Computed values

RPBE on r2SCAN geometries run on diniobium nitride (P-31m), Ta-on-Nb substitution (remark: not checked against measurements) finished: dissolution energy of Ta with elemental bulk Ta and Nb as reference states = 0.02 eV
RPBE on r2SCAN geometries run on TiRu (Pm-3m), Ni-on-Ru substitution, chemical potentials bounded by the elemental phases or spontaneous vacancy formation, competing compounds not considered (remark: not checked against measurements) finished: dissolution energy of Ni from bulk Ni (Ru-rich) = 1.04 eV, dissolution energy of Ni from bulk Ni (Ti-rich) = -0.44 eV